- V$_2$Se$_3$ (C2/m): HSE06+D3(BJ) DOS near E$_F$ (about ±0.4 eV) 0.229 states/eV per atom
- CuInCr$_4$S$_8$ (F$\bar{4}$3m), substitutional Sn on the Cr site, site fraction 1/8: r2SCAN DOS near E$_F$ (about ±0.4 eV) 0.124 states/eV per atom, spin polarization near E$_F$ 0.71 %, net spin magnetisation per cell 20.04 Bohr magnetons, largest local magnetic moment (spin contribution) 3.014 Bohr magnetons
- Si8C7Ge (Pmm2), B substituting for C (site 2 of 5), 1 in 14: LDA DOS near E$_F$ (about ±0.4 eV) 0.031 states/eV per atom
- NbMo$_2$CrN$_2$ (P4mm): LDA DOS near E$_F$ (about ±0.4 eV) 0.583 states/eV per atom, spin polarization near E$_F$ 22.83 %, largest local magnetic moment (spin contribution) 1.689 Bohr magnetons
- Pt$_2$CuGa (P4/mmm): SCAN DOS near E$_F$ (about ±0.4 eV) 0.236 states/eV per atom
- Ta5Nb2MoC8 (C2/m), Zr substituting for Nb, 1 in 4: r2SCAN DOS near E$_F$ (about ±0.4 eV) 0.319 states/eV per atom
- Mg$_4$Hf$_4$Sb$_3$As (Amm2): HSE06 DOS near E$_F$ (about ±0.4 eV) 0.371 states/eV per atom, energy of mixing ΔE$_{mix}$ (reference states: MgHfSb and MgHfAs, both in space group I4/mmm) 13.12 meV per atom
- MgRuCoSi (F$\bar{4}$3m), neutral Si-on-Mg antisite defect, supercell size: 32 atoms: PBEsol DOS near E$_F$ (about ±0.4 eV) 0.497 states/eV per atom
- Ta$_2$WSe$_4$Te$_2$ (P3m1), neutral Te-site vacancy (site 2 of 2), supercell size: 36 atoms: r2SCAN+rVV10 (remark: doubtful: the cells may differ in a second way, such as a distortion that only some of them made, so their differences needn't come from the stated change) DOS near E$_F$ (about ±0.4 eV) 0.471 states/eV per atom
- WCo$_3$Ni$_4$ (I4/mmm), substitutional Pd on the Co site (next to 4 Co and 8 Ni), site fraction 1/12: PBEsol DOS near E$_F$ (about ±0.4 eV) 1.137 states/eV per atom, spin polarization near E$_F$ -31.87 %, net spin magnetisation per cell 15.72 Bohr magnetons, largest local magnetic moment (spin contribution) 1.723 Bohr magnetons
- CsF$_2$ (I4/mmm): BEEF-vdW DOS near E$_F$ (about ±0.4 eV) 0.830 states/eV per atom
- Sr$_3$Au$_4$Al$_2$ (C2/m): PBEsol DOS near E$_F$ (about ±0.4 eV) 0.562 states/eV per atom
- SrLaCoH$_6$ (F$\bar{4}$3m), substitutional Fe on the Co site, site fraction 1/8: HISS DOS near E$_F$ (about ±0.4 eV) 0.121 states/eV per atom, spin polarization near E$_F$ 37.38 %, net spin magnetisation per cell 14.58 Bohr magnetons, largest local magnetic moment (spin contribution) 1.671 Bohr magnetons
- AgCu$_3$Al$_3$ (R3m): LDA DOS near E$_F$ (about ±0.4 eV) 0.288 states/eV per atom
- CuRh$_{5}$Sc$_{2}$B$_{2}$ (No. 127): optB88-vdW DOS near E$_F$ (about ±0.4 eV) 0.493 states/eV per atom
- Rb$_2$NbVO$_2$I$_8$ (P$\bar{1}$): SCAN+rVV10 DOS near E$_F$ (about ±0.4 eV) 0.360 states/eV per atom, spin polarization near E$_F$ 16.93 %, largest local magnetic moment (spin contribution) 1.169 Bohr magnetons
- MoPt$_{12}$In$_3$ (P4/mmm): rVV10 DOS near E$_F$ (about ±0.4 eV) 0.671 states/eV per atom
- 6R-TaS$_2$ (R3m): rev-vdW-DF2 DOS near E$_F$ (about ±0.4 eV) 0.519 states/eV per atom
- Ti$_6$PdBi (Pm$\bar{3}$): HSE06 DOS near E$_F$ (about ±0.4 eV) 0.670 states/eV per atom
- BaPd2PSb (Fmmm): r2SCAN DOS near E$_F$ (about ±0.4 eV) 0.406 states/eV per atom
- YIr$_2$Si$_2$ (Cmme): r2SCAN DOS near E$_F$ (about ±0.4 eV) 0.445 states/eV per atom
- Nb$_3$Ru$_7$Ir$_2$ (P$\bar{4}$m2): HSE12s DOS near E$_F$ (about ±0.4 eV) 0.798 states/eV per atom
- Sc$_3$Pd$_2$ (R$\bar{3}$), substitutional Lu on the Sc site (10-fold site), site fraction 1/18: HSE06 DOS near E$_F$ (about ±0.4 eV) 0.784 states/eV per atom
- Magnéli phase Ti$_5$O$_9$, substitutional In on the Ti site (site 1 of 6), site fraction 1/10: BEEF-vdW DOS near E$_F$ (about ±0.4 eV) 0.429 states/eV per atom, spin polarization near E$_F$ 47.92 %, net spin magnetisation per cell 2.992 Bohr magnetons, largest local magnetic moment (spin contribution) 0.517 Bohr magnetons